Calculated properties

crystal, symmetry, system, functional, remark, result
ZrSrO3, "C2/c, monoclinic", "(1 1 0) face, 11.1 Å thick", optB86b-vdW, doubtful: it includes the strain energy of another functional's geometry, surface energy σ 1.75 J/m2
PuOF, "P4/nmm, tetragonal", "(1 0 0) face, 7.8 Å thick", r²SCAN+SOC, -, magnetic moment per atom 1.62 Bohr magnetons per atom
Cu3Ni2Y2, "C2/m, monoclinic", -, DFT-PBEsol, -, length of lattice vector a 9.498 Å; cell parameter along the b axis 4.002 Å; cell parameter along the c axis 6.256 Å
BiNa2SbTe4, "P2/m, monoclinic", "V_Bi^{0} center, 32-site supercell, all Δμ = 0 relative to the elemental phases", DFT-PBEsol, -, defect formation enthalpy ΔH_f 3.16 eV
ordered Sb2Se1.5Te1.5, -, freestanding sheet, PBE0@PBE, -, theoretical widest DOS gap near the Fermi level E_F 1.512 eV; theoretical E_gap (HOMO-LUMO) 1.512 eV
Fe3Ti2Sb2, "R3m, rhombohedral", "(11-20) face, 8.3 Å thick", DFT-PBEsol, -, surface energy σ 2.01 J/m2
Cs2SeS2, "Cmc21, orthorhombic", "Cs_i^{0} center, calculated in a cell of 40 atoms", DFT-HSE06, -, theoretical widest DOS gap near the Fermi level E_F 1.953 eV; theoretical E_gap (HOMO-LUMO) 0.000 eV
Ag4Pt7, "C2/m, monoclinic", "(0 0 1) face, 13.4 Å thick", DFT-HSE06, doubtful: it includes the strain energy of another functional's geometry, surface energy σ 1.54 J/m2